Simulation summary

Q: What does r2SCAN give for Sc7Ge2Te2 in Imm2?
A: The lattice constant a is 4.006 angstrom, the length of lattice vector b is 13.89 angstrom, the cell length c is 8.883 angstrom, the density is 4.803 g cm⁻³, the mean distance to the closest neighbouring atom is 2.802 angstrom and the average distance from Ge to its 9 nearest neighbors is 2.903 angstrom.

Task: estimate the PET-OMAD-S (machine-learned potential) result for GaAl₅AgSr in P4mm.
Answer: enthalpy of formation -0.2 eV per atom

Task: estimate the N12 result for a sheet of CdPbBr₂I₂ in C2/m (4 layers thick).
Answer: CBM effective mass 0.37 m₀

Q: What does PBEsol give for Cu(Zn) (next to 4 S) in Zn₂Mg₂S₃Se in R3m (1 of 8 replaced)?
A: The substitution energy is 1.8 eV.

Task: estimate the r2SCAN result for Yb(Zn)[0] (site 1 of 3) in Zn₁₁Yb in I4₁/amd (simulation box of 24 atoms) (remark: doubtful).
Answer: near-Fermi-level density of states (DOS, window half-width ≈ 0.4 eV) 1.334 states/eV per atom

Q: What does r²SCAN+D3(BJ) give for a vanadium-for-W substitution in WTaS₄ in P-6m2 (1 of 4 replaced)?
A: The near-Fermi-level density of states (DOS, window half-width ≈ 0.4 eV) is 0.439 states/eV per atom.

Q: What does PBEsol give for a neutral Cd vacancy (site 3 of 5) in Cd5ZnSTe5 in P3m1 (36-atom cell, from the pure elements)?
A: The formation energy E_f is 2.4 eV.

Task: estimate the r2SCAN result for Sn(Zr) (next to 2 N and 2 O) in Zr₈N₃O₂ in C2/m (1 of 16 replaced).
Answer: substitution energy 2.5 eV

Q: What does r2SCAN give for Mo₂W₂TaSi₁₀ in I4/mmm?
A: The enthalpy of formation is -0.4 eV per atom.

Q: What does r2SCAN give for Ca₂SrPSb in P4mm?
A: The calculated bandgap energy is 1.9 eV.

Q: What does PBEsol give for a (11-20) slab of SnAlTi₄C₂ in P-6m2 (film thickness 6.2 Å)?
A: The surface energy σ is 2.5 J/m2.

Task: estimate the HSE06 result for Ni(Au) (6-fold site) in Au₅Y in F-43m (20% Ni-doped).
Answer: near-Fermi-level density of states (DOS, window half-width ≈ 0.4 eV) 0.407 states/eV per atom